compound  symmetry  system  functional  result
WMoO6  P4cc  -1.6% biaxial strain in the (001) plane  DFT-LDA  E(ε) − E(0) 5.356 meV per atom; mean biaxial stress (tension positive) -4.586 GPa
Zn2SeTe  R3m, no. 160  uniaxial strain ε = +2% along [0001]  DFT (r2SCAN)  E(ε) − E(0) 2.610 meV per atom; σ_uniaxial (tensile > 0) 1.848 GPa
TiTaSi2  Immm  +3% biaxial strain in the (010) plane, other dimensions held  MACE-MPA-0 (machine-learned potential)  E(ε) − E(0) 35.02 meV per atom; mean biaxial stress (tension positive) 11.36 GPa
NbSSe  P-6m2, no. 187  uniaxial strain ε = +3% along [0001]  DFT-LDA  E(ε) − E(0) 3.277 meV per atom; σ_uniaxial (tensile > 0) 1.572 GPa